DFT results

Q: What does PBE give for B2 CoHf [Pm3̄m, no. 221] (remark: not the ground state; doubtful)?
A: The magnetic moment is 0.47 μB/atom.

Q: What does PBE give for Pd₂Ru₂GeSi₃ [Pm, no. 6]?
A: The electronic density of states near the Fermi level (within about 0.2 eV) is 0.309 states/eV per atom.

Q: What does PBEsol give for cubic copper diselenide?
A: The unit cell dimension a is 6.049 Å, the ρ_calc is 6.646 g/cm^3 and the average nearest-neighbor distance is 2.418 Å.
Measurements on it find a = 6.123 Å (pyrite, synthesized under high pressure).

Q: What does PBEsol give for Li₂O (lithia) [Fm3̄m, no. 225] (pressure: 4.5 GPa)?
A: The computed smallest direct gap is 5.694 eV.

Task: estimate the PBE result for an ultrathin sheet of NbSSe (+2% in-plane biaxial strain).
Answer: computed band gap 0.00 eV

Task: estimate the PBEsol result for ordered Zr₀.₇₅Ti₀.₂₅S₂ [Pmm2, no. 25].
Answer: computed smallest direct gap 1.065 eV

Q: What does PBE0@PBE give for ordered Zr₀.₅Hf₀.₅O₂ [P2₁/c, no. 14] (-1.5% [001] uniaxial strain)?
A: The computed band gap is 6.46 eV.

Q: What does SevenNet-0 (machine-learned potential) give for zinc-blende cadmium telluride?
A: The longitudinal sound velocity vl (polycrystalline) is 2.952 km s⁻¹, the S-wave velocity of the polycrystalline material is 1.353 km s⁻¹ and the elastic Debye temperature θD is 137.0 K.
Experimentally, it has a longitudinal speed of sound of 3.4 km/s (zincblende, 300 K), a transverse speed of sound of 1.7 km/s (zincblende, 300 K) and a Debye temperature of 160 K (calorimetric, limit T to 0 K).

Q: What does MACE-MPA-0 (machine-learned potential) give for InScYN₃ [Imm2, no. 44]?
A: The cell volume per atom is 13.1 Å³ per atom.

Q: What does WC give for PbSrTi2O6 [P4mm] (-1.5% uniaxial strain along [110])?
A: The computed smallest direct gap is 2.398 eV.

Q: What does PBE give for Ba₂AlTaO₆ (barium aluminum tantalate) [P4/mmm, no. 123]?
A: The shear modulus (VRH average) is 104.3 GPa, the modulus of elasticity (Hill average) is 255.6 GPa, the elastic stiffness coefficient c11 is 307.2 GPa, the elastic stiffness coefficient c12 is 99.99 GPa and the elastic stiffness coefficient c13 is 99.31 GPa.

Task: estimate the MACE-MPA-0 (machine-learned potential) result for MoRe₂O₉ [P3̄m1, no. 164].
Answer: cell volume per atom 13.9 Å³ per atom

Task: estimate the PBE+U result for VBaF₇ [P2₁/m, no. 11].
Answer: computed band gap on the k-point mesh, which may exceed the true gap (0 if below 0.1 eV) 2.47 eV

Task: estimate the PBEsol result for W₃Ti₂NbN₆ [P3m1, no. 156] (pressure: 2.5 GPa).
Answer: computed band gap 0.00 eV

Task: estimate the PBE result for VTiO₄ [I4̄m2, no. 119].
Answer: ρ_calc 3.970 g/cm^3, average nearest-neighbor distance 1.929 Å, unit cell dimension a 3.772 Å, cell length c 9.575 Å and ⟨dNN⟩ (V site, 6-fold coordination) 1.932 Å

Q: What does PBEsol give for Si₃P₄ [P31c, no. 159]?
A: The elastic stiffness coefficient c13 is 32.23 GPa, the elastic stiffness coefficient c33 is 131.9 GPa and the elastic stiffness coefficient c44 is 28.10 GPa.

Task: estimate the rev-vdW-DF2 result for SnHgS₂ [P6̄m2, no. 187].
Answer: cell volume per atom 30.5 Å³ per atom

Task: estimate the PW91 result for Mo₃Fe₅ [Im3̄m, no. 229].
Answer: electronic density of states near the Fermi level (within about 0.2 eV) 1.122 states/eV per atom, spin polarisation of the electronic states near the Fermi level 40.91 % and highest spin moment of any atom 2.413 Bohr magnetons

Q: What does PBEsol give for ScRuBi₂O₆ [R3, no. 146]?
A: The unit cell dimension a is 5.686 Å, the cell length c is 13.64 Å, the ρ_calc is 8.606 g/cm^3 and the average nearest-neighbor distance is 2.102 Å.

Task: estimate the PET-OMat-S (machine-learned potential) result for Zn₂Ti [P6₃/mmc, no. 194] (-1% [112̄0] uniaxial strain).
Answer: strain energy per atom 0.781 meV per atom and stress along the uniaxial loading direction (positive for tension) -1.633 GPa

Q: What does r2SCAN give for Sn₂NbS₆ [P3̄m1, no. 164] (remark: doubtful: it includes the strain energy of another functional's geometry)?
A: The enthalpy of formation is -0.68 eV atom⁻¹.

Task: estimate the rev-vdW-DF2 result for WNbSe₂Te₂ [P3m1, no. 156] (+3.6% [11̄00] uniaxial strain).
Answer: computed band gap 0.00 eV

Task: estimate the PET-OMat-S (machine-learned potential) result for ordered Zr₀.₅Hf₀.₅N [P6̄m2, no. 187].
Answer: shear modulus (VRH average) 140.9 GPa, modulus of elasticity (Hill average) 352.9 GPa, elastic stiffness coefficient c11 450.6 GPa, elastic stiffness coefficient c12 143.5 GPa, elastic stiffness coefficient c13 116.9 GPa and elastic stiffness coefficient c33 479.5 GPa

Q: What does PBEsol give for MnCdSb₂ [P4/nmm, no. 129] (remark: doubtful)?
A: The cell length c is 10.08 Å.